[r²SCAN] Tb2RhAl3 (space group R-3m), (10-11) surface: surface energy per unit area = 1.5 J/m2